anorthite (CaAl2Si2O8) (space group P-1), O monovacancy, crystallographic site 2i, (x, y, z) = (0.01, 0.07, 0.33) / DD-RSH-CAM (remark: further charges may be stable) / (0/2+) CTL above the VBM 4.83 eV / (0/2+) CTL below the CBM 4.64 eV